DFT results

Within r2SCAN meta-GGA, Br at a vacancy trap site in Pt [Fm-3m, no. 225] (Br in 12-fold Pt coordination) (remark: run without spin, though r2SCAN would give the crystal moments) is found to have a Br Bader charge of 0.05 e and a Br Bader volume of 15.1 Å^3.